[r2SCAN] Hf2Ni3P3 (Pnma) (remark: metallic, and in good metals electrons carry most of the heat): bulk over shear modulus = 1.96, longitudinal sound speed = 5.79 km/s, transverse sound speed = 3.19 km/s, mean sound speed = 3.56 km/s, Debye temperature = 443 K, minimum lattice thermal conductivity = 1.2 W/(m K)